First-principles data

[DLPNO-CCSD(T)/CBS//B3LYP-D4 plus ωB97M-V/SMD solvation] aqueous-phase reaction of GeH₃-OH with F⁻ that breaks the Ge–O bond, 3 additional explicit water molecules, 1 M etchant, associative mechanism (remark: this method missed its lab check): Gibbs energy of the product complex relative to the separated reactants (25 °C) = 90.2 kJ/mol
[PBE0-D3(BJ)/SMD//B3LYP-D4] NH₃-assisted hydrolysis of the Si–O bond in Si(OH)₃-OH in water, 3 additional explicit water molecules, 1 M etchant, associative mechanism (remark: this method missed its lab check): Gibbs energy of the product complex relative to the separated reactants (25 °C) = 19.0 kJ/mol
[r2SCAN-D4/SMD//B3LYP-D4] H₃PO₄-induced splitting of MoO₂(OH)-OMoO₂OH (MoO₃ model cluster) at its Mo–O bond under aqueous conditions, 4 additional explicit H₂O, etchant at 1 mol L⁻¹, path starting with binding of the new group at the metal center (remark: this method missed its lab check; includes the metal's uptake of water; the metal may hold too few waters; forms with a further bridge, which can be much lower, were left out): Gibbs energy of the product complex relative to the separated reactants (25 °C) = -12.1 kJ/mol
[LC-ωPBE-D3(BJ)/SMD//B3LYP-D4] aqueous oxidation of the Si-P bond of SiH2(OH)-PH2 (a cluster model of phosphorus-doped silicon) by H2SO5, multi-step oxidation pathway, 3 extra explicit waters, 1 mol L⁻¹ pre-associated etchant (remark: this method missed its lab check): Gibbs energy of the product complex relative to the separated reactants (25 °C) = -424.5 kJ/mol
[r2SCAN-D4/SMD//B3LYP-D4] reaction of the OH⁻ anion with SiH₂(GeH₃)–GeH₃ (model compound for SiGe) that cleaves the Si–Ge linkage in water, 6 additional explicit water molecules, 1 M etchant, associative mechanism (remark: this method missed its lab check): Gibbs energy of the product complex relative to the separated reactants (25 °C) = -52.8 kJ/mol
[r2SCAN-D4/SMD//B3LYP-D4] Hf–O bond cleavage by H₃PO₄ in the hafnium silicate cluster model Hf(OSiH₃)₂(OH)-OSiH₃ in aqueous solution, 3 additional explicit H₂O, etchant at 1 mol L⁻¹, path starting with binding of the new group at the metal center (remark: this method missed its lab check; includes the metal's uptake of water; the metal may hold too few waters; forms with a further bridge, which can be much lower, were left out): Gibbs energy of the product complex relative to the separated reactants (25 °C) = -57.6 kJ/mol
[DLPNO-CCSD(T)/CBS//B3LYP-D4 plus ωB97M-V/SMD solvation] aqueous cleavage of the Si-C bond of SiF₃-CH₂NH₂ (a cluster model of a low-k film, as made or after a plasma) by water, 3 additional explicit water molecules, pure water, associative mechanism (remark: this method missed its lab check): Gibbs energy of the product complex relative to the separated reactants (25 °C) = -158.7 kJ/mol
[LC-ωPBE-D3(BJ)/SMD//B3LYP-D4] reaction of the H₂PO₄⁻ anion with Ga(OH)₂(H₂O)–OGa(OH)₂(H₂O) (model compound for Ga₂O₃) that cleaves the Ga–O linkage in water, 3 additional explicit H₂O, etchant at 1 mol L⁻¹, path starting with binding of the new group at the metal center (remark: this method missed its lab check; includes the metal's uptake of water; the metal may hold too few waters; forms with a further bridge, which can be much lower, were left out): Gibbs energy of the product complex relative to the separated reactants (25 °C) = -33.7 kJ/mol
[PBE0-D3(BJ)/SMD//B3LYP-D4] aqueous scission of the indium–nitrogen bond in InCl₂(H₂O)-NHIn(OH)₂(H₂O) (a molecular model for InN) by HF in the presence of H₃O⁺, extra explicit H2O: 3, etchant: 1 mol/L, preassociated, pathway: metal binds incoming ligand first (remark: this method missed its lab check; a structure keeps a stray imaginary mode; includes the metal's uptake of water; the metal may hold too few waters; forms with a further bridge, which can be much lower, were left out): Gibbs energy of the product complex relative to the separated reactants (25 °C) = -108.1 kJ/mol
[DLPNO-CCSD(T)/CBS//B3LYP-D4 plus ωB97M-V/SMD solvation] the aqueous cleavage of the Ge-Ge bond of GeH2(GeH3)-GeH3 (a cluster model of germanium) by OH⁻, no further explicit waters, etchant at 1 mol/L, associative path (remark: this method missed its lab check; with so few waters the separated reactants lie too high, so the etchant seems too reactive): Gibbs energy of the product complex relative to the separated reactants (25 °C) = 28.8 kJ/mol
[r2SCAN-D4/SMD//B3LYP-D4] wet-etch step in which aqueous F⁻ breaks the Si-Ge bond of the SiGe cluster model Si(GeH₃)(OH)₂-GeH₃, 1 further explicit water, etchant at 1 mol/L, associative path (remark: this method missed its lab check; with so few waters the separated reactants lie too high, so the etchant seems too reactive): Gibbs energy of the product complex relative to the separated reactants (25 °C) = -97.7 kJ/mol